First-principles data

## CuAuSn in R-3m
GAM results
DOS within ~0.2 eV of E_F: 0.384 states/eV per atom

## ZnSn2O5 in Cmcm
HSE06 hybrid DFT results
ΔE_f: -1.58 eV/atom

## LaGa6Zn in P4/mmm
r2SCAN meta-GGA results
phonon contribution to the basal-plane electrical resistivity at 300 K: 12.30 uOhm cm
ρ_c (phonon-limited, 300 K): 57.92 uOhm cm
electron-phonon mass enhancement parameter λ: 0.494
electron MFP at 300 K: 8.701 nm

## MgAg2SnS4 in P-42m
SevenNet-l3i5 (machine-learned potential) results
volume per atom: 24.6 Å3/atom

## Heusler MnNi2Sb in Fm-3m
HSE06 hybrid DFT results
DOS within ~0.2 eV of E_F: 0.302 states/eV per atom
spin polarisation of the electronic states near the Fermi level: -1.61 %
largest on-site spin moment: 4.271 μB

## BeAl2Te3Se in P1
OFR2 results
volume per atom: 26.8 Å3/atom

## Rb4Ta3NbO12 in Im-3m
r²SCAN+D3(BJ) results
remark: without LO-TO splitting
highest Γ-point phonon frequency: 848 1/cm

## TiRuIrPt in Pmmm
AM05 results
volume per atom: 14.1 Å3/atom

## BaPdF6 in Fm-3m
HSE12s results
volume per atom: 22.0 Å3/atom

## LuZrZnCd in I4/mmm
r2SCAN meta-GGA results
volume per atom: 21.2 Å3/atom

## FeCo3 in R-3m
DFT (PBEsol) results
volume per atom: 10.6 Å3/atom

## InB4N5 in Imm2
PET-OMAD-S (machine-learned potential) results
G_VRH: 212.2 GPa
VRH-averaged elastic modulus E: 514.2 GPa
Hill-averaged Poisson ratio: 0.212
aggregate compressional wave velocity V_P: 10.58 km/s
transverse wave speed c_T in a polycrystalline solid: 6.398 km/s
Debye temperature from elastic wave velocities: 1085 K